crystal  space group  case  theory  total (electronic + ionic) dielectric constant  experimental value
LiCuSc2Se4  I-42m  -  r2SCAN+D3(BJ)-ATM  9  -
LiYS$_2$ (lithium yttrium sulfide)  R3m, no. 160  -  DFT (PBEsol)  20  -
BaBeSbH  P3m1  -  AM05  15  -
cubic LaAlO$_3$  Pm$\bar{3}$m, no. 221  -  r2SCAN+D3(BJ)-ATM  31  LaAlO3 (phase not stated): static permittivity = 23.4 (substrate, microwave)
BaSrBiVO$_6$  R3, no. 146  -  DFT (PBEsol)  37  -
Zr$_4$Rh$_4$As$_3$P  P$\bar{4}$3m, no. 215  -  DFT (PBEsol)  23  -
K$_3$H$_3$Br$_2$ClI$_3$  P1, no. 1  -  DFT (PBEsol)  6  -
Rb2PbCd2Se4  C2/m  +3% uniaxial strain along [010]  DFT (PBEsol)  23  -
baddeleyite-type NbNO  P21/c  -  DFT (PBEsol)  31  -
BaSr$_2$Zn$_3$O$_6$ (barium strontium zinc oxide)  C2, no. 5  under 4.5 GPa pressure  DFT (PBEsol)  13  -
K2I3Cl  P-1  -  DFT (r2SCAN)  8  -
CaMgC$_3$ (calcium magnesium carbide)  Pmn2$_1$, no. 31  -  r2SCAN+D3(BJ)-ATM  12  -